First-principles data

r2SCAN ΔSCF on r2SCAN+rVV10 geometries predicts that a C atom (in C11H24N3Zr; bonded to H, 2 C and Zr; one of 5 alike) of reacted ZrCp(NMe2)3 (turned into C11H24N3Zr (with H from the slab, on O)) on a-SiO<sub>2</sub> functionalized with OH at 4.1 groups/nm² (coverage 0.69 per nm²) (remark: not checked against measurements; one small patch, and a learned potential made the glass; the surface is metastable, as it has a lower form; other products may be lower) has a core-level C 1s binding-energy shift (relative to C bonded to H, 2 C and Zr in gaseous ZrCp(NMe2)3) of -0.09 eV, an initial-state part of the C 1s shift (relative to C bonded to H, 2 C and Zr in gaseous ZrCp(NMe2)3) of 0.45 eV and a final-state (screening) part of the C 1s shift (relative to C bonded to H, 2 C and Zr in gaseous ZrCp(NMe2)3) of -0.54 eV.
RPBE//rev-vdW-DF2 gives the decomposition of surface-bound MoO(C<sub>6</sub>H<sub>6</sub>) to surface-bound Mo(C<sub>6</sub>H<sub>6</sub>) and oxygen adatom on Mo(321) (remark: this method puts whole depositions too far uphill) an energy change of the surface reaction, each species adsorbed on its own of 0.27 eV.
PBE0-D3(BJ) predicts that the gas-phase reaction Ga(NMe2)3 + H2O → Ga(NMe2)2(OH) + HNMe2 (remark: not checked against measurements; the saddle lies below the separated products; the reactants first form a complex; the barrier from the reactants' complex may be much higher) has a H<sub>TS</sub> − ΣH(separated reactants) at 298 K, one step of -24.8 kJ mol⁻¹ and an Eyring activation entropy of one step at 298 K and 1 bar, with separated reactants as reference of -147 J/(mol K).
PBEsol gives layered hexagonal (held flat) GaN with Sc on 16.7% of the cation sites (clamped to the wurtzite phase's (0001) plane at -1% biaxial strain, one quasi-random Ga40Sc8N48 cell) (remark: not checked against measurements) an a lattice parameter of 3.206 Å and a unit-cell edge c of 5.069 Å.
HISS predicts that a Si dangling bond with mixed back-bonding (two C, one N) near nitrided-SiO2-covered 4H-SiC(11-20) (0.6 Å into the 4H-SiC from interface 2, total charge +1, reaction: Si-H + H on an anion → bare Si + H2) (remark: one path at one site in one model; the reactants have a lower arrangement; the same calculation in HSE06 missed its lab check) has an activation energy of the forward reaction of 0.79 eV and an energy of the final state relative to the initial state of 0.33 eV.
PBEsol gives the 180° domain wall on (21-30) in wurtzite SiC (an IDB* with a kink every 2½ cells, whose step moves those kinks, at +4% biaxial strain across the polar axis) (remark: not checked against measurements) a domain wall energy density of 427.1 mJ/m², a domain-wall migration barrier per unit area of 300.0 mJ/m² and a change in polarization across the domain wall of 351.0 μC/cm².
r2SCAN with HSE06 band edges gives W in an interstitial position (W<sub>i</sub>) in ordered Sc<sub>0.125</sub>Al<sub>0.875</sub>N (Cm) (an ordered alloy) (remark: a lower state may be missing; spin-orbit coupling matters here, and is left out; less sure for a partly filled d or f shell; the host's gap may be too narrow) a (+2/+1) CTL above the VBM of 2.96 eV, a (+2/+1) CTL below the CBM of 2.39 eV, a (+1/0) CTL above the VBM of 4.22 eV and a donor ionization energy (+1/0) of 1.13 eV.
HSE06 predicts that Si in an interstitial position (Si<sub>i</sub>) in gamma-indium monoselenide (R3m) has a Si–Se nearest-neighbour bond length for charge +2 of 2.73 Å and a Si–Se nearest-neighbour bond length for charge 0 of 2.38 Å.
PBE0-D3(BJ)//ωB97X-D3(BJ) gives the electron-attachment-induced fragmentation of vapor-phase CH<sub>3</sub>Cl into CH<sub>2</sub>Cl⁻ and neutral H (remark: not checked against measurements) a thermochemical threshold E<sub>th</sub>(0 K) of 3.56 eV.
ωB97X-D3(BJ) gives the addition MoOF<sub>4</sub>(g) + BH<sub>3</sub>(g) → MoH(BH<sub>2</sub>O)F<sub>4</sub>(g) (remark: a species has a lower, rearranged form) a Hirshfeld charge on Mo in the product of 1.05 e and a Hirshfeld charge on B in the product of 0.23 e.
harmonic transition-state theory on r2SCAN+rVV10//rev-vdW-DF2 gives *Al(CH<sub>3</sub>CH(CH<sub>2</sub>)CH<sub>3</sub>)3Br + *TiBr<sub>3</sub> → *Al(CH<sub>3</sub>CH(CH<sub>2</sub>)CH<sub>3</sub>)2Br + *Ti(CH<sub>3</sub>CH(CH<sub>2</sub>)CH<sub>3</sub>)Br<sub>3</sub> over Al<sub>3</sub>Ti(110) (Al-terminated) (remark: the same calculation in rev-vdW-DF2 missed its lab check on barriers; may include the slab's own magnetism; the program warned about an electronic state) a common logarithm of the rate constant of the forward reaction in s⁻¹ per site, at 200 °C and unit coverages of 4.2, a common logarithm of the rate constant of the forward reaction in s⁻¹ per site, at 300 °C and unit coverages of 5.6 and a common logarithm of the rate constant of the forward reaction in s⁻¹ per site, at 400 °C and unit coverages of 6.5.
harmonic transition-state theory on r2SCAN+rVV10//rev-vdW-DF2 predicts that splitting of Ru(CO)<sub>2</sub>* into Ru(CO)* and CO* on the (0001) face of ruthenium with preadsorbed nitrogen at 3.9 × 10¹⁴ cm⁻² (1.02 nm² cell) (remark: the same calculation in rev-vdW-DF2 missed its lab check on clean surfaces' barriers; the barrier may be too high, as the path starts above the reactants' lowest state; the search may have missed a lower arrangement of the layer) has a decadic logarithm of the forward rate coefficient in s⁻¹ at 200 °C of 5.8, a decadic logarithm of the forward rate coefficient in s⁻¹ at 300 °C of 7.0, a decadic logarithm of the forward rate coefficient in s⁻¹ at 400 °C of 7.8 and a log10 of the reverse rate coefficient in s⁻¹ per surface site at 300 °C, for unit coverages of the reacting species of 8.7.